Simulation summary

zinc-blende InP (F-43m), Si on In's site next to interstitial H, charge 0, C3v symmetry, atom: the defect's Si, with 1 H and 3 P as neighbours by r2SCAN -> maximum eigenvalue of the atom's 3×3 on-site Hessian block (all other atoms frozen) 13.7 eV/Å², self-force constant along the middle principal axis with the rest of the lattice frozen 13.6 eV/Å², smallest eigenvalue of the on-site force-constant matrix with all other atoms held fixed 13.6 eV/Å²
alpha-alumina (R-3c), Cu-C pair (Cuᵢ–C_O), charge 0, C1 symmetry, atom: the defect's C, with 4 Al and 1 Cu as neighbours by r2SCAN -> maximum eigenvalue of the atom's 3×3 on-site Hessian block (all other atoms frozen) 34.9 eV/Å², self-force constant along the middle principal axis with the rest of the lattice frozen 29.6 eV/Å², smallest eigenvalue of the on-site force-constant matrix with all other atoms held fixed 20.2 eV/Å²